Simulation summary

wurtzite GaN in P63mc, Fe on Ga's site next to interstitial Li, charge 0, spin 2, about Cs symmetry, nucleus: Ga with 4 N at 1.91 to 1.96 Å, 3.15 Å from the atom with the most spin, mean of 2 alike
functional: DD-PBE0 on HSE06 geometries
⁶⁹Ga nuclear quadrupole coupling eQV_zz/h: -8.41 MHz
spin density integrated over the atom's Voronoi cell: 0.008 electrons